When an O vacancy (V_O) in majindeite (Mg₂Mo₃O₈) (2a site at x = 0, y = 0, z = 0.08, growth conditions giving the lowest defect formation energy) is calculated with r2SCAN with HSE06 band edges (remark: further charges may be stable), the formation energy for EF in the middle of the band gap is 1.62 eV.
We ran r2SCAN+rVV10 with HSE06 band edges on an Al vacancy (V_Al) in chalcopyrite silver aluminum telluride (in the growth limit that most favours this defect) and found that its formation energy for EF in the middle of the band gap is 1.00 eV.